PBEsol, harmonic predicts that Ag3SrBa2P3 in P-62m (element: Sr) has a root-mean-square displacement of Sr along one axis at 298 K by PBEsol of 0.107 Å.